Compound	Space group	Method	Result	experiment
cubic perovskite BaSnO3	-	HSE	assured density-of-states mass of the holes in HSE06 5.17 mₑ	-
MgSnO3	R3m	r²SCAN	formation energy -2.10 eV per atom	-
NaLi3S2	P21/m	r2SCAN+rVV10	net magnetic moment 0.00 μB per atom	-
B2 PdAl	Pm-3m	r2SCAN+rVV10	formation energy -0.89 eV per atom	PdAl (phase not stated): formation enthalpy -180 kJ/mol
chalcopyrite ZnSnAs2	I-42d	r²SCAN	computed Kane energy of the transition across the least direct gap 14.35 eV; computed height of the onset of absorption above the band gap 0.20 eV	-
AsTeBr	C2/m	HSE	computed least direct gap 1.53 eV	-
2H-TaTe2	-	r²SCAN	density 8.29 g/cm³; cohesive energy 4.55 eV/atom	TaTe2 (phase not stated): density 9.4 g/cm³ (monoclinic)
TaAs2S2	P3m1	GGA-PBEsol	logarithmic mean energy of the phonons that couple 12.9 meV; London penetration depth without defects 77 nm; coherence length without defects 85 nm; spread of the superconducting gap over the Fermi surface 136 %; product of λ and the phonons' mean square energy 283 meV²	-